Computed values

r²SCAN0 run on NaAgGa2Te4 (I-4) (remark: doubtful: the cell and its end members may not have kept one structure) finished: energy of mixing from AgGaTe2 and NaGaTe2 in the I-42d structure = 21.78 meV/atom